Calculated properties

Within HISS, Ag replacing Ti (AgTi) in rutile titanium dioxide (total magnetic moment 0 μB for q = +1 and 1 μB for q = 0) (remark: the same atoms are lower as another defect; depends on the cell's size; from an extrapolated curve; such barriers missed their lab check, and real ones can be far lower) is found to have an electron capture barrier E_b (classical, CCD, initial charge state q = +1) of 1.13 eV.
a rutile TiO2 supercell (12 formula units) containing 1 oxygen vacancy and 2 Nd substituting for Ti (configuration: lowest energy found, geometry: stress-free, space group: P1, axes: ideal rutile with a ≤ b, single domain, 0 K, fixed strain) was studied in PBEsol (remark: the same calculation in r2SCAN+rVV10 missed its lab check; the rutile cell is partly reconstructed; the rutile cell can't hold a distortion that may lower it; the cell is polar, so this may be a frozen ferroelectric's response; undoped rutile TiO2 comes out much too soft), where its lowest principal static dielectric constant equals 35.7, its intermediate principal static dielectric constant equals 52.8 and its maximum principal static relative permittivity equals 57.5.
A Cd interstitial (Cd_i) in silicon (total magnetic moment 0 μB for q = +2 and 1 μB for q = +1) was studied in DD-r²SCAN (remark: one charge is never the lowest (negative U); such values missed their lab check), where its structural relaxation energy of the q = +2 state from the atomic positions of the q = +1 state equals 0.01 eV, its Huang–Rhys factor S for relaxation in charge state +2 from the geometry of charge state +1 equals 0.33, its energy of the effective phonon mode at charge +2, 1D configuration coordinate for the +2/+1 transition equals 32 meV, its structural relaxation energy of the q = +1 state from the atomic positions of the q = +2 state equals 0.01 eV, its Huang–Rhys factor S for relaxation in charge state +1 from the geometry of charge state +2 equals 0.32 and its energy of the effective phonon mode at charge +1, 1D configuration coordinate for the +2/+1 transition equals 32 meV.
O on P's site next to Si on Ga's site in zinc-blende GaP (F-43m) (in its lowest form at each charge) was studied in HSE06 (remark: the pair may not be bound; not checked against measurements), where its lowest principal value of the force dipole tensor at defect charge q = +2, Fermi level at the top of the valence band (positive when it dilates the crystal) equals -8.0 eV, its median eigenvalue of P_ij for q = +2 and E_F = E_v (positive = lattice expansion) equals 1.7 eV and its maximum eigenvalue of the elastic dipole tensor P_ij for q = +2 and E_F = E_VBM (positive = expansive) equals 2.3 eV.
the dissociation of gaseous GeBr4⁺ into GeBr3 and Br⁺ was studied in ωB97M-V//ωB97X-D3(BJ) (remark: not checked against measurements), where its dissociation energy (T = 0 K) equals 4.40 eV.
The reaction O-[C3H9Si]* + HfCp(NMe2)3 → O-Hf(C5H5)(NMe2)2* + [C3H9Si]NMe2 (HfCp(NMe2)3 = (cyclopentadienyl)tris(dimethylamido)hafnium) at a full inhibitor layer of (dimethylamino)trimethylsilane (bound by SiMe3(NMe2) + H* → SiC3H9* + C2H7N; 2.8 per nm²), less one molecule per cell, on amorphous SiO2 with 4.1 OH/nm² (A = 1.45 nm² per cell) was studied in optB88-vdW//r²SCAN+rVV10 (remark: not checked against measurements; one patch of a glass that a learned potential made; the slab has a lower form), where its TS energy relative to separated reactants equals 1.65 eV, its activation energy E_a referenced to the adsorbed state equals 2.68 eV, its reaction energy from the separated reactants to the adsorbed products equals 0.59 eV and its overall energy change of reaction from isolated reactants to isolated products equals -0.27 eV.
Within PBE0-D3(BJ)//ωB97X-D3(BJ), the gas-phase dissociative ionization e⁻ + HfCp2Me2 → HfCpMe2 + Cp⁺ + 2 e⁻ (remark: not checked against measurements) is found to have a 0 K thermochemical threshold energy of 12.60 eV.
gaseous CH2CN (name: cyanomethyl radical) was studied in ωB97M-V//ωB97X-D3(BJ), where its C 2p character of the excess-electron orbital in the relaxed anion equals 70 %, its N 2p character of the excess-electron orbital in the relaxed anion equals 27 % and its rms radius of the anion orbital holding the extra electron after geometry relaxation equals 1.7 Å.